Calculated properties

PET-OMat-S+D3(BJ) (machine-learned potential) gives MgZn5O6 (P3m1) (+2% biaxial strain in the (0001) plane) a total energy per atom referenced to zero strain of 5.836 meV/atom and an average in-plane stress (tensile positive) of 3.785 GPa.

MACE-MPA-0 (machine-learned potential) predicts that MgCd3O4 (P3m1) has a mean atomic volume of 15.8 Å³/atom.

PBE predicts that MnCoNi6 (C2/m) (-0.5% biaxial strain in the (001) plane) has a net spin moment of 1.08 Bohr magnetons per atom.

LDA gives Y2ScInN4 (P2/m) a conduction-band effective mass of 0.25 m_e.

PBE gives a sheet of SrBi2Te4 (remark: doubtful: it includes the strain energy of another functional's geometry) a formation energy from the elements of -0.62 eV/atom.

HSE06 predicts that Ge1 Hf1 O8 Ti1 Zr1 (I$\bar{4}$) (ε$_{biax}$ = +3% in the (001) plane) has a theoretical E$_{gap}$ of 4.60 eV.

SCAN predicts that As1 In3 N1 P1 (P3m1) has a formation energy from the elements of -0.06 eV/atom.

HSE06 gives a nanosheet of ordered Cd$_{0.5}$Zn$_{0.5}$Cl$_{2}$ (isotropic in-plane strain of +2%) an IP of 8.91 eV.

PBEsol gives Hf2 O9 Pb3 Zr1 (P4mm) (remark: doubtful: the result may have an error that comes from the set-up or the analysis) a d$_{avg}$ (Hf site to first-shell neighbours) of 2.041 angstrom.

PW91 gives Hf2 N6 Ti1 Zr3 (P3m1) (ε$_{biax}$ = -3.6% in the (0001) plane) a density of states N(E) averaged over approximately E$_{F}$ ± 0.4 eV of 0.321 states/eV per atom.

HSE06 predicts that N2 Sc1 Y1 (P4/mmm) (uniaxially strained by -1.5% along [100]) (remark: doubtful: the step to a band edge, which was taken from another method's bands, may not hold here) has a theoretical lowest direct bandgap of 0.906 eV.

PBE predicts that RuCoIrPtSi8 (Pmm2) (-1.2% biaxial strain in the (001) plane) has a density of states N(E) averaged over approximately E$_{F}$ ± 0.4 eV of 0.368 states/eV per atom.

AM05+SOC gives C2 N3 Zr5 (R$\bar{3}$m) a theoretical E$_{gap}$ of 0.00 eV.

PET-MAD-S 1.6 (machine-learned potential) predicts that C1 Ge3 (P3m1) has a lowest optical-branch frequency at the BZ center (negative for an imaginary mode) of 92.03 1/cm.

LDA gives h-BN (P63/mmc) (-2% biaxial strain in the (0001) plane) a conduction-band effective mass of 0.51 m_e.

PBEsol gives Al1 Ga5 P6 (P3m1) a formation energy from the elements of -0.42 eV/atom.

LDA gives Li2SiO3 (Cmc21) (-3.6% biaxial strain in the (001) plane) a theoretical lowest direct bandgap of 5.742 eV.

LDA predicts that zinc-blende AlP has an average high-frequency dielectric constant of 8.323, a n$_{∞}$ (orientational average) of 2.885 and a birefringence (n$_{e}$ − n$_{o}$) of 0.000. As measured, it has an electronic permittivity of 7.54 and a refractive index of 2.85 (zincblende, approximate, visible range).

PBEsol gives Pd1 Si1 (P2$_{1}$3) a theoretical density of 7.933 g/cm³, a mean distance to the closest neighbouring atom of 2.560 angstrom, a unit-cell parameter a of 4.829 angstrom and a mean bond length between the Pd site and its 7 nearest neighbours of 2.583 angstrom. When Pd1 Si1 (Pnma) is measured, the density is 7.69 g/cm³.

rev-vdW-DF2 gives a nanosheet of Nb1 S4 Se4 Ta1 Zr2 (isotropic in-plane strain of -0.75%) (remark: doubtful) a density of states N(E) averaged over approximately E$_{F}$ ± 0.2 eV of 0.467 states/eV per atom.

rigid-ion Morse (force field) gives ordered Sn$_{0.25}$Ge$_{0.75}$O$_{2}$ (C2/m) a mean atomic volume of 10.0 Å³/atom.

GFN1-xTB (tight binding) predicts that Al8As7Sb (Pm) (+2.4% uniaxial strain along [010], other dimensions held) has a total energy per atom referenced to zero strain of 3.954 meV/atom and a σ$_{uniaxial}$ (tensile > 0) of 2.313 GPa.

SevenNet-l3i5 (machine-learned potential) predicts that In2Ga3AlP6 (P3m1) has a lowest optical-branch frequency at the BZ center (negative for an imaginary mode) of 40.65 1/cm.

WC gives PtPb4 (Ccce) a theoretical E$_{gap}$ of 0.00 eV. Measurements on PtPb4 (tetragonal, related to C16, P4/nbm) find a band gap of 0 eV (a metal, no gap).

PET-OMAD-S (machine-learned potential) gives a nanosheet of Pt1 Se4 Sn1 (isotropic in-plane strain of +0.5%) a total energy per atom referenced to zero strain of 0.490 meV/atom and a mean normal membrane stress (tension positive) of 0.382 N/m.

PBEsol predicts that Al1 Lu1 P2 (P3m1) has a lowest optical-branch frequency at the BZ center (negative for an imaginary mode) of 53.46 1/cm, an average high-frequency dielectric constant of 8.365 and a n$_{∞}$ (orientational average) of 2.892.

PBE gives Ge5Si9 (Cm) (+3.6% shear strain between [001] and [010]) (remark: doubtful: the k-points may have missed a band edge, or a crossing of bands) a conduction-band effective mass of 0.34 m_e.

r2SCAN predicts that Au1 Cu1 Sn2 (P3m1) (uniaxially strained by +1% along [0001]) has a mean atomic volume of 20.8 Å³/atom.

PBE+D3(BJ) predicts that N2 Si1 Zn1 (R3m) (ε$_{biax}$ = +0.8% in the (0001) plane) has a (0001) out-of-plane strain of -0.391 %.

r2SCAN predicts that Ca1 O4 Zn3 (Amm2) (ε$_{biax}$ = +2% in the (010) plane) has a distance from O to its farthest first-shell neighbor of 2.277 angstrom and a (010) out-of-plane strain of -2.219 %.

PBEsol gives ordered Mg$_{0.25}$Zn$_{0.75}$O (I$\bar{4}$2m) (ε$_{biax}$ = +1.2% in the (001) plane) a mean atomic volume of 11.9 Å³/atom.

MACE-MPA-0 (machine-learned potential) gives Co1 O6 Pr2 Zr1 (Fm$\bar{3}$m) (remark: without LO-TO splitting) an ω$_{max}$(Γ) of 661 1/cm.